Calculated properties

1. Te-for-As substitution at the Pt/GaAs interface, Pt(001) on GaAs(001), 1.56×10¹⁴ cm⁻²: r²SCAN (remark: a lone dopant may differ; an idealized interface; this method failed its lab check on Si and Ge) n-SBH shift relative to the undoped interface 0.01 eV